First-principles data

According to r2SCAN-D4//PBE0-D3(BJ), the gas-phase reaction BMe2(NEtMe) → BMe2(NHMe) + C2H4 (remark: not checked against measurements) has a ΔrH(298 K) of 77.0 kJ/mol.
At the r2SCAN-D4//ωB97X-D3(BJ) level, the gas-phase ligand-exchange reaction NbCl5 + AlH3 → NbHCl4 + AlH2Cl (remark: not checked against measurements) shows a reaction enthalpy ΔH_r (298 K) of -53.4 kJ/mol.
At the RPBE//PBE0-D3(BJ) level, the gas-phase reaction Al(CH3CH(CH2)CH3)2(N(CH3)2) → Al(CH3CH(CH2)CH3)(N(CH3)2)(CH3) + CH3CHCH2 (remark: not checked against measurements) shows a heat of reaction, ΔH, at 298 K of 34.7 kJ/mol.
According to PW6B95-D3(BJ)//ωB97X-D3(BJ), the gas-phase silylation ZrCl4 + SiH4 → Zr(SiH3)Cl3 + HCl (remark: not checked against measurements) has a reaction enthalpy ΔH_r (298 K) of 196.5 kJ/mol.
According to r2SCAN-D4//ωB97X-D3(BJ), the gas-phase reaction HfCp2Cl2 + SiH3NHSiH3 → Hf(N(SiH3)2)Cp2Cl + HCl (second reactant: a molecular model of an imide bridge; surface modeled: silicon nitride) (remark: not checked against measurements) has a reaction enthalpy ΔH_r (298 K) of 84.7 kJ/mol.
According to PBE0-D3(BJ), the gas-phase reaction Sn(tBu)(NMe2)3 + NH3 → Sn(tBu)(NH2)(NMe2)2 + HNMe2 (remark: not checked against measurements) has a ΔrH(298 K) of -1.2 kJ/mol and a ΔrS(298 K, 1 bar) of 34 J/(mol K).
At the r2SCAN-D4//ωB97X-D3(BJ) level, the gas-phase oxidative addition Ru(dmbd)(CO)2 + SiH2Cl2 → RuH(SiHCl2)(dmbd)(CO)2 (dmbd: 2,3-dimethylbutadiene) (remark: the same calculation in ωB97M-V missed its lab check on transition metals' reaction enthalpies; the bond is only partly broken in the product) shows a reaction enthalpy ΔH_r (298 K) of -123.8 kJ/mol.
According to r2SCAN-D4//PBE0-D3(BJ), the gas-phase reaction TeH(OtBu) → Te + tBuOH (remark: not checked against measurements; spin-orbit coupling is treated only roughly) has a ΔrH(298 K) of 46.8 kJ/mol.
At the ωB97M-V//PBE0-D3(BJ) level, the gas-phase reaction Al(N(CH3)2)2F → Al(N(CH3)2)F + N(CH3)2 (remark: not checked against measurements) shows a heat of reaction, ΔH, at 298 K of 390.1 kJ/mol.
At the ωB97M-V//PBE0-D3(BJ) level, the gas-phase reaction Co(MeCp)(cod) + NH3 → Co(NH2)(cod) + MeCpH (cod: 1,5-cyclooctadiene) (remark: not checked against measurements; unsure, as CCSD(T) disagrees; a ground state's spin is unsure) shows a ΔrH(298 K) of 163.4 kJ/mol, a Gibbs energy change on reaction at 298 K and 1 bar of 139 kJ/mol, a Gibbs energy change on reaction at 500 K and 1 bar of 122 kJ/mol and a Gibbs energy change on reaction at 700 K and 1 bar of 105 kJ/mol.
At the ωB97M-V//PBE0-D3(BJ) level, the gas-phase reaction IrCl(cod) + NH3 → Ir(NH2)(cod) + HCl (cod: 1,5-cyclooctadiene) (remark: not checked against measurements; a species has a lower, rearranged form) shows a ΔrH(298 K) of 112.3 kJ/mol, a Gibbs energy change on reaction at 298 K and 1 bar of 113 kJ/mol, a Gibbs energy change on reaction at 500 K and 1 bar of 113 kJ/mol and a Gibbs energy change on reaction at 700 K and 1 bar of 112 kJ/mol.
At the optB88-vdW//PBE0-D3(BJ) level, the gas-phase reaction Al(C2H5)F2 → Al(C2H5)F + F (remark: not checked against measurements) shows a heat of reaction, ΔH, at 298 K of 655.9 kJ/mol.
According to r2SCAN-D4//ωB97X-D3(BJ), the gas-phase reaction Si(CH3)3(NHSi(CH3)3) + B(OH)(OSiH3)2 → Si(CH3)3(OB(OSiH3)2) + Si(CH3)3(NH2) (second reactant: a molecular model of boron's hydroxyl; surface modeled: silica) (remark: not checked against measurements) has a reaction enthalpy ΔH_r (298 K) of -47.3 kJ/mol.
At the PBE0-D3(BJ) level, the gas-phase reaction Al(C2H5)2F → Al(C2H5)F + C2H5 (remark: not checked against measurements) shows a heat of reaction, ΔH, at 298 K of 303.4 kJ/mol and an entropy change of the reaction at 298 K and 1 bar of 183 J/(mol K).
According to ωB97M-V//PBE0-D3(BJ), the gas-phase reaction GaH2(NHtBu) → GaH2(NH2) + Me2C=CH2 (remark: not checked against measurements) has a ΔrH(298 K) of 60.5 kJ/mol, a Gibbs energy change on reaction at 298 K and 1 bar of 9 kJ/mol, a Gibbs energy change on reaction at 500 K and 1 bar of -28 kJ/mol and a Gibbs energy change on reaction at 700 K and 1 bar of -63 kJ/mol.
At the ωB97M-V//PBE0-D3(BJ) level, the gas-phase reaction Ru(CH2CHCHCH2)(CO)3 → Ru(CH2CHCHCH2)(CO)2 + CO (remark: this method missed its lab check) shows a heat of reaction, ΔH, at 298 K of 159.5 kJ/mol.